Simulation summary

r²SCAN+rVV10 predicts that Mg(IO$_{3}$)$_{2}$·4H$_{2}$O (P2$_{1}$/c, No. 14) has a mean Bader charge (Mg) of 1.78 e, a mean Bader charge (H) of 0.64 e, a mean Bader charge (I) of 2.69 e and a mean Bader charge (O) of -1.23 e. r2SCAN gives LaIrF$_{7}$ (P2$_{1}$/c, No. 14) a mean Bader charge (La) of 2.43 e, a mean Bader charge (Ir) of 2.23 e and a mean Bader charge (F) of -0.67 e. r2SCAN gives Sc$_{2}$Rh$_{2}$O$_{7}$ (Fd$\bar{3}$m, No. 227) a mean Bader charge (Sc) of 2.15 e, a mean Bader charge (Rh) of 1.68 e and a mean Bader charge (O) of -1.09 e. r2SCAN predicts that YNi$_{6}$Pt$_{6}$ (Immm, No. 71) has a mean Bader charge (Y) of 1.88 e, a mean Bader charge (Ni) of 0.27 e and a mean Bader charge (Pt) of -0.58 e. r2SCAN gives Y$_{2}$PdCu$_{3}$ (Fmmm, No. 69) a mean Bader charge (Y) of 1.72 e, a mean Bader charge (Pd) of -1.30 e and a mean Bader charge (Cu) of -0.71 e. r2SCAN predicts that Na$_{2}$Sb$_{4}$O$_{7}$ (C2/c, No. 15) has a mean Bader charge (Na) of 0.88 e, a mean Bader charge (Sb) of 1.88 e and a mean Bader charge (O) of -1.33 e. r2SCAN gives inverse Heusler Mn$_{2}$CoSi a mean Bader charge (Mn) of 0.25 e, a mean Bader charge (Co) of -0.34 e and a mean Bader charge (Si) of -0.16 e. r²SCAN+rVV10 gives CsK3ZnSb2 (P63/mmc) a mean Bader charge (Cs) of 0.68 e, a mean Bader charge (K) of 0.75 e, a mean Bader charge (Zn) of -0.07 e and a mean Bader charge (Sb) of -1.43 e. r2SCAN predicts that NbWMo$_{4}$ (C2/m, No. 12) has a mean Bader charge (Nb) of 0.68 e, a mean Bader charge (W) of -0.20 e and a mean Bader charge (Mo) of -0.12 e. r2SCAN predicts that Ag$_{2}$Au$_{3}$In (Pmmn, No. 59) has a mean Bader charge (Ag) of 0.06 e, a mean Bader charge (Au) of -0.28 e and a mean Bader charge (In) of 0.72 e. r2SCAN gives YScAgAl (F$\bar{4}$3m, No. 216) a mean Bader charge (Y) of 1.52 e, a mean Bader charge (Sc) of 1.45 e, a mean Bader charge (Ag) of -1.42 e and a mean Bader charge (Al) of -1.56 e. r2SCAN predicts that Cd$_{4}$ZnS$_{5}$ (R3m, No. 160) has a mean Bader charge (Cd) of 0.93 e, a mean Bader charge (Zn) of 0.98 e and a mean Bader charge (S) of -0.94 e. r2SCAN predicts that Ba$_{2}$NiZn$_{6}$ (P$\bar{3}$m1, No. 164) has a mean Bader charge (Ba) of 1.20 e, a mean Bader charge (Ni) of -0.59 e and a mean Bader charge (Zn) of -0.30 e. r2SCAN gives Pd$_{8}$InP$_{2}$ (C2/m, No. 12) a mean Bader charge (Pd) of -0.11 e, a mean Bader charge (In) of 0.77 e and a mean Bader charge (P) of 0.07 e. r2SCAN predicts that NbVPd4 (Pmmm) has a mean Bader charge (Nb) of 1.25 e, a mean Bader charge (V) of 1.13 e and a mean Bader charge (Pd) of -0.60 e. r²SCAN+rVV10 gives FrS$_{3}$ (P$\bar{1}$, No. 2) a mean Bader charge (Fr) of 0.83 e and a mean Bader charge (S) of -0.28 e.